{"formula": "clean Si(001)-(2×1)", "case": "reaction SiH4(g) → SiH3* + H* (dissociative adsorption; SiH3 goes to the C atom and H to the Si atom) at the two atoms of one dimer (bare Si and bare C), 2.36 nm² surface cell", "xc": "HSE06-D3(BJ)//r2SCAN+rVV10", "remark": "not checked against measurements", "E_ads before reaction (negative = bound) [eV]": -0.43, "energy of reaction, from isolated reactants to product [eV]": -2.41}
{"formula": "α-cristobalite SiO2(101) surface with 4.9 single silanol groups per nm²", "case": "band of the O-H stretch of OH bonded to Si (3 modes per cell) at the reacting site before the step O-H* + Hf(OMe)4 → O-Hf(OMe)3* + MeOH, cell area 1.6 nm²", "xc": "r2SCAN+rVV10", "average length of the stretching bonds [Å]": 0.964, "interatomic force constant along the bond axis, from the Cartesian Hessian [eV/Å²]": 48.9}
{"formula": "InGaZnO4 (amorphous, low density, 4.75 g/cm³)", "case": "In atom (bonded to 4 O; to 5 O without the defect; 3.41 Å from the defect) at an O vacancy holding two H (charge +2; as one H on metal and a hydroxyl; the missing O was bonded to 2 In, 1 Ga and 1 Zn; nearest metals Zn at 2.0 Å, Ga at 2.1 Å, In at 2.6 Å, In at 2.7 Å and Ga at 3.3 Å)", "xc": "DFT-r2SCAN", "remark": "such values missed their lab check, which had only other elements; a learned potential made the glass", "¹¹⁵In nuclear quadrupole coupling constant (C_Q) [MHz]": -237, "quadrupolar asymmetry": 0.48}
{"formula": "O(2×2)/Ru(0001) surface with hcp-site O at 1/4 ML coverage", "case": "O atom (bonded to O, and to 2 Ru of the surface) of intact adsorbed O3, surface concentration Γ = 0.99 nm⁻²", "xc": "PBEsol ΔSCF on r2SCAN+rVV10 geometries", "remark": "at best metastable, as a reacted form is lower", "O 1s core-level binding energy (CLBE, Fermi-level reference, aligned to one measured peak) [eV]": 531.43}
{"formula": "*SiCl2I2 → *SiClI2 + *Cl on NbSi2(10-12) (Si-terminated)", "xc": "rev-vdW-DF2", "remark": "this method missed its lab check; only an estimate, as no saddle converged", "ETS − EIS, with the adsorbed reactant as initial state [eV]": 0.22, "transition-state energy relative to the gas-phase reactant [eV]": -0.47}
{"formula": "reaction C6H6* → cyclo[CCHCHCHCHCH]* + H* on Si-terminated C54-TiSi2(111)", "xc": "harmonic transition-state theory on optB88-vdW//rev-vdW-DF2", "remark": "the same calculation in rev-vdW-DF2 missed its lab check on barriers", "log10(k1/s⁻¹), forward step, T = 200 °C": 0.5, "log10(k1/s⁻¹), forward step, T = 300 °C": 2.5, "log10(k1/s⁻¹), forward step, T = 400 °C": 3.9, "300 °C reverse rate constant per site at unit coverages, log10(k/s⁻¹)": 3.3, "log10 of the reactive sticking probability at 300 °C": -7.9}
{"formula": "niobium hemicarbide (Nb2C)", "sg": "Pnma", "case": "crystal structure from r²SCAN, cell edges b, c, a in order of increasing length", "xc": "r2SCAN + Boltzmann transport with a constant mean free path", "remark": "this method missed its lab check", "apparent carrier density 1/(e·abs(⟨RH⟩)) at 295 K [×10²² cm⁻³]": 0.399, "Hall mobility per nanometre of carrier mean free path (T = 295 K) [cm²/(V s)]": 4.06}
{"formula": "wurtzite ZnO with Li on 4.17% of the cation sites and Ga on 4.17% of the cation sites", "case": "stress-free, one quasi-random Zn44Li2Ga2O48 cell", "xc": "DFT-r2SCAN", "remark": "not checked against measurements", "kt^2 [%]": 8.0}
{"formula": "Si(001)-(2×1):H surface, apart from the reacting sites", "case": "reaction Ga(CH3)3(g) → Ga(CH3)2* + CH3* (dissociative adsorption; Ga(CH3)2 goes to the Ge atom and CH3 to the Si atom) at neighbouring atoms of two dimers in one row (bare Si and bare Ge), 2.36 nm² surface cell", "xc": "r2SCAN+rVV10", "remark": "not checked against measurements", "E_ads before reaction (negative = bound) [eV]": -0.77, "energy of reaction, from isolated reactants to product [eV]": -2.86}
{"formula": "reaction Sc(CH3)Cl2* + H* → ScCl2* + CH4* on the Al/Sc-terminated Al3Sc(111) surface", "xc": "rev-vdW-DF2", "remark": "this method missed its lab check; the saddle is only one stage's, and another may be higher; DFT didn't follow the whole path", "activation energy relative to the separately adsorbed reactants [eV]": 0.78}
{"formula": "monoclinic zirconium(IV) oxide", "case": "Li dopant on a Zr site", "xc": "r2SCAN with HSE06 band edges", "remark": "a charge may not be stable; the host's gap may be too narrow; the carriers probably lie mostly on the host's atoms", "transition level ε(+1/0) measured from the VBM [eV]": 1.38, "transition level ε(+1/0) measured down from the CBM [eV]": 3.83, "transition level ε(0/-1) measured from the VBM [eV]": 1.47, "transition level ε(0/-1) measured down from the CBM [eV]": 3.73}
{"formula": "gas-phase electron-impact dissociative ionization GeH2(NH3) + e⁻ → H⁺ + GeH(NH3) + 2e⁻", "xc": "r2SCAN-D4//ωB97X-D3(BJ)", "remark": "not checked against measurements", "Eth (thermochemical, 0 K) [eV]": 16.54}